Calculated properties

HfTiB₂ (space group No. 123) by r2SCAN => calculated VBM–CBM gap 0.0 eV
NaBiSe₂ (space group No. 166) by PBEsol => C33 50.31 GPa, C44 22.63 GPa, Voigt-Reuss-Hill Poisson ratio ν_VRH 0.254, polycrystalline P-wave velocity 3.313 km/s, polycrystalline transverse sound velocity 1.902 km/s, elastic Debye temperature θD 211.3 K
AlBN2 (space group P-4m2) by PBE => electron effective mass m* 0.43 m_e
Sc2SN (space group P4/mmm) by PBEsol => elastic Debye temperature θD 695.5 K
indium monotelluride (space group No. 225), (111) biaxial strain, ε = -3% by r2SCAN => resistivity ρ at 300 K 22 μΩ·cm
Heusler ScPd2Al (space group Fm-3m) by PBEsol => mean atomic volume 16 Å3/atom
MgZnO₂ (space group No. 166), (112̄0) biaxial strain, ε = +1.5% by PBEsol => c 14.84 Å, crystal density 5.189 g/cc, average nearest-neighbor distance 2.118 Å, d_min(Zn–first shell) 2.145 Å, distance from zinc to the furthest atom in its first coordination sphere 2.177 Å, lattice strain perpendicular to the (112̄0) planes -0.953 %
rock-salt CsBr (space group Fm-3m) by PET-OMAD-S (machine-learned potential) => mean atomic volume 46 Å3/atom